{"formula": "the reaction SiI3N(C(CH3)(NCH3))(CH3)* → SiI2N(C(CH3)(NCH3))(CH3)* + I* on Si-terminated IrSi(011) (axes b < a < c)", "xc": "optB88-vdW//rev-vdW-DF2", "remark": "not checked against measurements; a lower, chelated state may have been missed", "energy of reaction with all species adsorbed separately [eV]": -2.27}
{"formula": "bare Cu(111)", "case": "reaction MoCl5 → MoCl4* + Cl* at a full inhibitor layer of acetylacetone (enol) (bound by Hacac → C5H7O2* + ½ H2; 2.7 per nm²), less one molecule per cell,, 1.48 nm² cell", "xc": "r²SCAN+rVV10", "remark": "not checked against measurements", "ΔE, separated reactants → adsorbed products [eV]": -4.26}
{"formula": "HfO2 in the amorphous state", "case": "reaction Hf-O + CH3OH → Hf-OCH3 + H-O of one molecule with one Hf-O bond, at one 2.4 Å bond picked for a low transition state, with the attacked Hf bonded to 6 O, and the leaving O to 4 Hf at angles of 88°, 122° and 132° to the bond", "xc": "r²SCAN on r²SCAN+rVV10 geometries", "remark": "the same calculation in r2SCAN+rVV10 missed its lab check on reaction energies; a learned potential made the glass; other bonds change too; the search is unsure in glasses with a metal; the attacked bond doesn't fully break", "reaction energy ΔE referenced to the isolated molecule and the bare glass, negative if favorable [eV]": 1.07}
{"formula": "reaction Hf(MeCp)(NH2)* → Hf(MeCp)(NH)* + H* on Hf/N-terminated HfN(100)", "xc": "r²SCAN+rVV10//rev-vdW-DF2", "remark": "this method puts whole depositions too far uphill; the program warned about an electronic state", "energy of reaction with all species adsorbed separately [eV]": -0.43}